Calculated properties

| compound | symmetry | experimental value | functional | remark | result |
|---|---|---|---|---|---|
| PbGeTe2 | R3m, No. 160 | - | HSE06 | - | calculated VBM–CBM gap 1.11 eV |
| ZnGa2SiSb4 | I-4 | - | r2SCAN+rVV10 | - | mass per unit volume 5.38 g/cc; signed distance to the hull of all other phases (positive above) 28 meV atom⁻¹; cohesive energy E_c 3.06 eV/atom |
| LiErHg2 | Fm-3m, No. 225 | - | r²SCAN | - | incompressibility 63 GPa |
| CsDyZnTe3 | Cmcm, No. 63 | band gap = 2.12 eV (approximate value), band gap = 2.12 eV (orthorhombic, approximate) | HSE06 | 4f levels left out | calculated min. direct gap 2.09 eV; calculated band gap in the presence of spin-orbit coupling 1.83 eV |
| Ga2Ge3Se | I-4m2 | - | r2SCAN+rVV10 | - | volume 23.2 Å3/atom |
| Hf2WB6 | R-3m, No. 166 | - | r²SCAN | - | incompressibility 280 GPa |
| LaTmSc2O6 | Pmc2_1, No. 26 | - | DD-RSH-CAM | 4f levels left out | calculated VBM–CBM gap 7.49 eV |
| KHI2 | R-3m, No. 166 | - | r2SCANh | - | static dielectric constant 14.0 |